We ran r2SCAN+rVV10 on the etch step *Sr + *OH + HF(g) + H2O(g) → *Sr-F + H2O(g) + H2O(g) (HF turning OH into H2O, with H2O as the proton's relay, with its F going to Sr) on hydroxylated tetragonal SrTiO3(001), SrO-ended, with 3.3 OH that bridge two Sr and 3.3 lattice OH per nm² (periodic surface cell, 1.21 nm² in area) (remark: not checked against measurements; a higher saddle may lie on the way; the saddle covers only a later part of the step; the saddle may be that of another motion; the surface is metastable, as it has a lower form) and found that its activation barrier (from the start of the path) is 0.04 eV, its transition-state energy (relative to the separated reactants) is -2.46 eV and its overall barrier (largest rise from any state to a later one, desorption included) is 1.73 eV.
When the etch step HCl(g) → Cl (on 1 Zr) + H (on 1 O) (HCl splitting its H-Cl bond, starting over Zr and O) on fluorinated monoclinic ZrO2(-111), with 18.0 F per nm² (simulation box with 1.33 nm² in-plane area) is calculated with r2SCAN+rVV10 (remark: not checked against measurements; a higher saddle may lie on the way; the saddle covers only a later part of the step; the surface is metastable, as it has a lower form), the activation barrier (from the adsorbed state) is 0.95 eV, the transition-state energy (relative to the separated reactants) is 0.57 eV and the overall barrier (largest rise from any state to a later one) is 0.95 eV.
When the reaction O-HfCl2(OH)* + H2O → O-HfCl(OH)2* + HCl (co-reactant's ligand exchange; following O-H* + HfCl4 → O-HfCl3* + HCl and then O-HfCl3* + H2O → O-HfCl2(OH)* + HCl; the grafted Hf is bonded to one O and one OH of the surface) on hydroxylated α-cristobalite SiO2(101) with 4.9 single silanols per nm² (slab model with a 1.63 nm² lateral cell) is calculated with r2SCAN+rVV10 (remark: this method missed its lab check on barriers), the activation barrier (from the adsorbed state) is 0.99 eV, the transition-state energy (relative to the separated reactants) is 0.07 eV, the reverse barrier (from the adsorbed products) is 0.12 eV and the overall barrier (largest rise from any state to a later one, desorption included) is 1.22 eV.
When the reaction SiH2* → SiH* + H* (decomposition of an adsorbed fragment; the group's H moves to a surface Si atom that is bonded to its site) bridging neighbouring atoms of two dimers in one row (Si and Si) on otherwise clean Si (001)-2×1 surface with +3.0% in-plane lattice strain (slab model with a 2.51 nm² lateral cell) is calculated with rev-vdW-DF2//r2SCAN+rVV10 (remark: r2SCAN+rVV10 missed its lab check on barriers; a bare dimer is flat rather than buckled in some state; a state with two lone dangling bonds may have a lower, spin-polarized form; its electronic state is in doubt; on this stretched face a flat dimer may be lower; the reference surface isn't in its lowest form), the activation barrier (from the start of the path) is 0.62 eV, the reverse barrier is 0.60 eV and the overall barrier (largest rise from any state to a later one) is 0.74 eV.
We ran r2SCAN+rVV10 on the reaction Mo(PhEt)2 → C16H19Mo* + H* (by C-H scission; Mo(PhEt)2 = bis(ethylbenzene)molybdenum) at a full inhibitor layer of butanethiol (bound by BuSH → C4H9S* + ½ H2; 5.9 per nm²), less one molecule per cell, on Mo(110) (clean surface) (1.54 nm² of surface per supercell) (remark: not checked against measurements; an unconfirmed saddle) and found that its activation barrier (from the adsorbed state) is 1.85 eV.
We ran rev-vdW-DF2//r2SCAN+rVV10 on the etch step (*N)2(*NH)SiF + HCl(g) + NH3(g) → (*N)2SiClF···*NH2 + NH3(g) (HCl adding across the Si-N back bond (to *NH), with NH3 as the proton's relay) on β-Si3N4(0001) slab capped with 6.0 NH2/nm² and 6.0 NH/nm² (simulation box with 1.50 nm² in-plane area) (remark: r2SCAN+rVV10 missed its lab check on barriers; a higher saddle may lie on the way; the saddle covers only a later part of the step) and found that its activation barrier (from the start of the path) is 2.42 eV and its transition-state energy (relative to the separated reactants) is 1.17 eV.
When the ligand transfer O* + COCl2 → O-COCl* + Cl*, which hands Cl to a top Ga atom (originally bonded to 3 O) on clean β-Ga2O3(010) surface (periodic surface cell, 1.37 nm² in area) is calculated with rev-vdW-DF2//r2SCAN+rVV10 (remark: not checked against measurements; the surface is metastable, as it has a lower form), the activation barrier (from the adsorbed state) is 0.23 eV, the transition-state energy (relative to the separated reactants) is -0.52 eV, the reverse barrier is 2.07 eV and the overall barrier (largest rise from any state to a later one) is 0.23 eV.
When the reaction NH2* + aniline → NHPh* + NH3 (surface group's replacement) on AlN (10-10) facet with one Al–NH2 bond per top Al and one N–H bond per top N (simulation box cross-sectional area: 0.93 nm2) is calculated with r2SCAN+rVV10 (remark: not checked against measurements; a lower path may exist), the activation barrier (from the adsorbed state) is 1.54 eV, the transition-state energy (relative to the separated reactants) is 0.89 eV and the reverse barrier (from the adsorbed products) is 0.05 eV.
When the reaction Ru(chd)(CO)3 → C9H7O3Ru* + H* (by C-H scission, on the surface's metal atoms; Ru(chd)(CO)3 = tricarbonyl(1,3-cyclohexadiene)ruthenium) at a full inhibitor layer of acetylacetone (enol) (bound by Hacac → C5H7O2* + ½ H2; 3.4 per nm²), less one molecule per cell, on TiN (100), bare (1.78 nm² of surface per supercell) is calculated with optB88-vdW//r2SCAN+rVV10 (remark: not checked against measurements; from a constrained structure, not a true saddle; its electronic state is in doubt), the activation barrier (from the adsorbed state) is 2.19 eV.
When the reaction SiH2* → SiH* + H* (decomposition of an adsorbed fragment; the group's H moves to a surface Ge atom that is two bonds from its site) bridging the two atoms of one dimer (Ge and Ge) on otherwise clean Ge(001)-2×1, strained by −1.5% in its plane (2.48 nm² cell) is calculated with r2SCAN+rVV10 (remark: this method missed its lab check on barriers), the activation barrier is 1.33 eV and the reverse barrier is 1.01 eV.
When the reaction CH3(g) + H* → CH4(g) (abstraction by a radical) at a surface P atom on H-covered In0.5Ga0.5P(001)-2×2 (one H on each dimer, 1.28 nm² cell) is calculated with r2SCAN+rVV10 (remark: this method missed its lab check on barriers; no saddle was found; one random arrangement of the alloy), the activation barrier (from the start of the path) is 0.00 eV and the overall barrier (largest rise from any state to a later one, desorption included) is 0.15 eV.
When the reaction SiMe3(NHSiMe3) → C6H18NSi2* + H* (by C-H scission; SiMe3(NHSiMe3) = hexamethyldisilazane) on W(110) (clean surface) (1.13 nm² of surface per supercell) is calculated with RPBE//r2SCAN+rVV10 (remark: r2SCAN+rVV10 missed its lab check on barriers), the activation barrier (from the adsorbed state) is 0.56 eV and the transition-state energy (relative to the separated reactants) is 1.64 eV.
We ran optB88-vdW//r2SCAN+rVV10 on the reaction SiMe3(NMe2) → SiC4H12N* + CH3* (SiMe3(NMe2) = (dimethylamino)trimethylsilane) on unpassivated a-Al2O3 slab without adsorbates (1.11 nm² of surface per supercell) (remark: r2SCAN+rVV10 missed its lab check on barriers; one patch of a glass that a learned potential made) and found that its activation barrier (from the adsorbed state) is 1.03 eV and its transition-state energy (relative to the separated reactants) is -0.94 eV.
We ran r2SCAN+rVV10 on the reaction [C4H10O3P]H* + MoO2Cl2 → [C4H10O3P]MoOCl2(OH)* at a full inhibitor layer of butylphosphonic acid (bound by BuPO3H2 → PC4H10O3* + ½ H2; 5.7 per nm²) on Ru(0001) (clean surface) (1.57 nm² of surface per supercell) (remark: not checked against measurements; an inhibitor lifts off the surface, over an unknown barrier; an unconfirmed saddle; its electronic state is in doubt; the adsorbed precursor is ionized, so this holds only at about one per cell; the reference layer relaxed to a lower form) and found that its activation barrier (from the adsorbed state) is 1.32 eV.
When the reaction O-H* + HfCl4 → O-HfCl3* + HCl on disordered RuO2/Ru(0001) with 3.8 OH nm⁻², a stand-in for ruthenium's native oxide (1.57 nm² of surface per supercell) is calculated with RPBE//r2SCAN+rVV10 (remark: r2SCAN+rVV10 missed its lab check on barriers; a structure isn't fully relaxed; includes a change of the surface's moments; its electronic state is in doubt; one patch of a glass that a learned potential made), the activation barrier (from the adsorbed state) is 1.01 eV.
When the reaction O-Hf(NEtMe)3* + H2O → O-Hf(NEtMe)2(OH)* + HNEtMe (co-reactant's ligand exchange; following O-H* + Hf(NEtMe)4 → O-Hf(NEtMe)3* + HNEtMe; the grafted Hf is bonded to one O and one OH of the surface) on hydroxylated hexagonal La2O3(0001), with 10.0 OH per nm² (1.20 nm² cell) is calculated with r2SCAN+rVV10 (remark: this method missed its lab check on barriers; the barrier may be largely the molecule's release from another site), the activation barrier (from the adsorbed state) is 0.28 eV, the transition-state energy (relative to the separated reactants) is -0.58 eV, the reverse barrier (from the adsorbed products) is 0.67 eV and the overall barrier (largest rise from any state to a later one, desorption included) is 0.63 eV.